Calculated properties

Calculations on ordered Cd<sub>0.25</sub>Zn<sub>0.75</sub>Se<sub>0.5</sub>Te<sub>0.5</sub> (11-20) (P3m1) (10.5 Å film) with r2SCAN yield a γ<sub>surf</sub> of 0.2 J m⁻².
Calculations on RuIr<sub>4</sub> (100) (I4/m) (9.0 Å film) with r2SCAN yield a γ<sub>surf</sub> of 3.5 J m⁻².
With HSE06, we obtain for a neutral lanthanum vacancy (next to 2 Ge, 1 P and 3 Te) in La<sub>6</sub>GeP<sub>2</sub>Te<sub>3</sub> (P-1) (36-atom cell, from the pure elements) (remark: doubtful: it includes the strain energy of another functional's geometry) an E<sub>f</sub> of 4.3 eV.
Calculations on Au<sub>3</sub>In<sub>3</sub>Sn<sub>2</sub> (110) (Pmm2) (7.1 Å film) with HSE06 yield a computed bandgap of 0.0 eV.
Calculations on the (100) surface of SrRh2Ga2 (P4/nmm) (8.7 Å film) with r2SCAN+SOC (remark: doubtful) yield an electronic density of states near the Fermi level (within about 0.2 eV) of 0.389 states/eV per atom.
With EAM (force field), we obtain for Ti<sub>4</sub>TaFe<sub>5</sub> (110) (P4/mmm) (4.2 Å film) a γ<sub>surf</sub> of 1.9 J m⁻².
With LDA, we obtain for Au substituting for Ni in Ni4AgIn (F-43m) (1 in 16) (remark: not the ground state; doubtful) an electronic density of states near the Fermi level (within about 0.4 eV) of 1.019 states/eV per atom.
With PBEsol, we obtain for CoPd<sub>2</sub>Ni<sub>4</sub> (11-20) (R3m) (5.1 Å film) a γ<sub>surf</sub> of 2.2 J m⁻².
With HSE06, we obtain for Br substituting for Cl (6-fold site) in CsLiCl2 (P4/nmm) (1 in 16) a computed largest eigenvalue gap in the neighborhood of the Fermi level of 6.483 eV and a computed energy gap between occupied and unoccupied states of 6.483 eV.
Calculations on the (101) surface of Au2Sn (I4/mmm) (13.6 Å film) with r2SCAN yield a mean nearest-neighbour distance of 2.788 Å, an extent of the slab's atomic coordinates along the surface normal of 12.25 Å and a minimum nearest-neighbour distance of 2.754 Å.
Calculations on a neutral Zr-on-Hf antisite in HfZr2S4Se2 (P-3m1) (63-atom cell, from the pure elements) with LAK (remark: doubtful: it includes the strain energy of another functional's geometry) yield an E<sub>f</sub> of 0.1 eV.
With PBEsol, we obtain for Cu<sub>2</sub>Ag<sub>4</sub>ZnO<sub>8</sub> (I4/mmm) (remark: doubtful: the cell and its end members may not have kept one structure) an excess enthalpy over a mechanical mixture of Fm-3m Cu<sub>6</sub>ZnO<sub>8</sub> and Fm-3m Ag<sub>6</sub>ZnO<sub>8</sub> of 0.264 meV per atom.
Calculations on In3Au2P5 (C2/m) with MACE-MPA-0 (machine-learned potential) yield a polycrystalline shear modulus in the Voigt-Reuss-Hill approximation of 29.51 GPa, a Hill Young's modulus E<sub>H</sub> of 78.02 GPa, a Γ-point frequency of the computational cell's topmost phonon branch of 223.3 cm⁻¹, a Poisson's ratio from the Hill-averaged bulk and shear moduli of 0.322, a polycrystalline longitudinal sound velocity of 3.875 km s⁻¹ and a v<sub>t</sub> (polycrystal) of 1.987 km s⁻¹.
Calculations on a zinc-on-nickel substitution in MoPt<sub>3</sub>Ni<sub>3</sub> (P6<sub>3</sub>/m) (1 in 12) with r2SCAN yield an electronic density of states near the Fermi level (within about 0.4 eV) of 0.895 states/eV per atom.
With HISS, we obtain for CaMnSb<sub>2</sub> (100) (P4/nmm) (4.3 Å film) (remark: not the ground state; doubtful) an electron spin polarization in an energy window around E<sub>F</sub> of -22.53 %.
Calculations on WPt<sub>9</sub>In<sub>2</sub> (P4/mmm) with r2SCAN+SOC yield a formation energy of -0.4 eV per atom.
With HSE06, we obtain for VWMoRu (110) (F-43m) (8.7 Å film) an E<sub>vac</sub> − E<sub>F</sub> of 4.8 eV.
Calculations on CuIn2Se3Cl (Cm) with HSE06 yield a computed bandgap of 1.3 eV.
With SCAN+rVV10, we obtain for Zn substituting for Ag (site 1 of 2) in BaAg2SnSe3Te (P1) (1 in 8) (remark: doubtful) a computed largest eigenvalue gap in the neighborhood of the Fermi level of 0.444 eV.
Calculations on ScHfNi (001) (Pnma) (15.3 Å film) with PBEsol yield an E<sub>vac</sub> − E<sub>F</sub> of 3.1 eV.
Calculations on AgAu<sub>3</sub>Hg<sub>4</sub>SeS<sub>3</sub> (P1) with r2SCANh (remark: doubtful: it includes the strain energy of another functional's geometry) yield an excess enthalpy over a mechanical mixture of P-1 AgAu<sub>3</sub>Hg<sub>4</sub>S<sub>4</sub> and P-1 AgAu<sub>3</sub>Hg<sub>4</sub>Se<sub>4</sub> of 1.377 meV per atom.
With HSE06, we obtain for a zirconium-on-tantalum substitution in Ta<sub>4</sub>Mo<sub>5</sub> (I4/mmm) (1 in 12) an electronic density of states near the Fermi level (within about 0.4 eV) of 0.571 states/eV per atom.
With PBEsol, we obtain for Rb<sub>2</sub>CuAuCl<sub>2</sub>Br<sub>4</sub> (I4/mmm) (remark: without LO-TO splitting) a top zone-centre optical mode of 378 cm⁻¹.
Calculations on an antimony-on-tellurium substitution (site 1 of 3) in Zn<sub>7</sub>S<sub>4</sub>Te<sub>3</sub> (R3m) (1 in 9) with HSE06 yield a computed largest eigenvalue gap in the neighborhood of the Fermi level of 0.665 eV and a computed energy gap between occupied and unoccupied states of 0.000 eV.